{"formula": "Dy3CoGaS7", "sg": "P63", "xc": "r2SCAN meta-GGA", "remark": "4f moments left out", "magnetic moment per atom [μB per atom]": 0.00}
{"formula": "CsRbTl2I6", "sg": "Fm-3m", "xc": "r2SCAN+rVV10", "magnetic moment per atom [μB per atom]": 0.00}
{"formula": "Sr2ZnWO6", "sg": "C2/m", "xc": "HSE06 hybrid DFT", "magnetic moment per atom [μB per atom]": 0.00}
{"formula": "Cs3SbF6", "sg": "Fm-3m", "xc": "DFT (PBE)", "magnetic moment per atom [μB per atom]": 0.00}
{"formula": "Mg3ZnSe4", "sg": "P-43m", "xc": "r2SCAN+rVV10", "magnetic moment per atom [μB per atom]": 0.00}
{"formula": "MgThF6", "sg": "Fm-3m", "xc": "r2SCAN meta-GGA", "magnetic moment per atom [μB per atom]": 0.00}
{"formula": "ZnO", "sg": "F-43m", "xc": "r2SCAN meta-GGA", "magnetic moment per atom [μB per atom]": 0.00, "measured": "ZnO (P63mc): saturation moment per atom = 0.0045 μB (298 K, defect-induced, 480 nm sputtered oxygen-tuned film; thicker films diamagnetic, SQUID magnetometry)"}
{"formula": "LiNO3", "sg": "R-3c", "xc": "r2SCAN meta-GGA", "magnetic moment per atom [μB per atom]": 0.00}
{"formula": "NaMnO2", "sg": "I41/amd", "xc": "r2SCAN+U+rVV10", "magnetic moment per atom [μB per atom]": 0.00}
{"formula": "Zr2CuAl3", "sg": "R-3m", "xc": "r2SCAN meta-GGA", "magnetic moment per atom [μB per atom]": 0.24}
{"formula": "CdPdO3", "sg": "R-3", "xc": "r2SCAN meta-GGA", "magnetic moment per atom [μB per atom]": 0.00}
{"formula": "Rb2RhInH6", "sg": "Fm-3m", "xc": "r2SCANh", "magnetic moment per atom [μB per atom]": 0.00}
{"formula": "Sm(OH)S·2H2O", "sg": "Cm", "xc": "vdW-DF-cx", "remark": "4f moments left out", "magnetic moment per atom [μB per atom]": 0.00}
{"formula": "Sb2OCl8", "sg": "C2/m", "xc": "r2SCAN+D4", "magnetic moment per atom [μB per atom]": 0.00}
{"formula": "Mg2Ir5BeB2", "sg": "P4/mbm", "xc": "DFT (PBE)", "magnetic moment per atom [μB per atom]": 0.00}
{"formula": "Cr2(CN2)3", "sg": "C2/m", "xc": "r2SCAN meta-GGA", "magnetic moment per atom [μB per atom]": 0.00}
{"formula": "Li4AlTaN4", "sg": "P2/m", "xc": "HSE06 hybrid DFT", "magnetic moment per atom [μB per atom]": 0.00}
{"formula": "La3Zn11", "sg": "Immm", "xc": "DFT (PBE)", "magnetic moment per atom [μB per atom]": 0.00}
{"formula": "Cs2AgTaTe4", "sg": "Fddd", "xc": "DFT (PBE)", "magnetic moment per atom [μB per atom]": 0.00}
{"formula": "BiCrSe3", "sg": "Pnma", "xc": "r2SCAN+rVV10", "remark": "the magnetic order is undecided", "magnetic moment per atom [μB per atom]": 0.60}
{"formula": "Cs2Zn3S4", "sg": "C222", "xc": "r2SCAN+rVV10", "magnetic moment per atom [μB per atom]": 0.00}
{"formula": "Y2Ga3", "sg": "Cmcm", "xc": "r2SCAN meta-GGA", "magnetic moment per atom [μB per atom]": 0.05}
{"formula": "elpasolite Cs2NaBiF6", "sg": "Fm-3m", "xc": "HSE06 hybrid DFT", "magnetic moment per atom [μB per atom]": 0.00}
{"formula": "LiMg2Be2B", "sg": "R-3m", "xc": "r2SCAN meta-GGA", "magnetic moment per atom [μB per atom]": 0.00}
{"formula": "V2O2(SO4)3", "sg": "C2", "xc": "r2SCAN+U+rVV10", "magnetic moment per atom [μB per atom]": 0.00}
{"formula": "Eu2HfO5", "sg": "Cc", "xc": "r2SCAN meta-GGA", "magnetic moment per atom [μB per atom]": 1.50}
{"formula": "RbTlAg2I6", "sg": "P1", "xc": "r2SCAN+rVV10", "magnetic moment per atom [μB per atom]": 0.00}
{"formula": "ReCo2Pd2", "sg": "P63/mmc", "xc": "r2SCAN meta-GGA", "magnetic moment per atom [μB per atom]": 0.00}
{"formula": "BaPbAu4S4", "sg": "C2", "xc": "optB86b-vdW", "magnetic moment per atom [μB per atom]": 0.00}
{"formula": "Na2PdCl4", "sg": "P4/mmm", "xc": "r2SCAN+rVV10", "magnetic moment per atom [μB per atom]": 0.00}
{"formula": "NaBH4S4", "sg": "Pc", "xc": "r2SCAN meta-GGA", "magnetic moment per atom [μB per atom]": 0.00}
{"formula": "Sr2MnInO5", "sg": "Ima2", "xc": "r2SCAN meta-GGA", "magnetic moment per atom [μB per atom]": 0.00}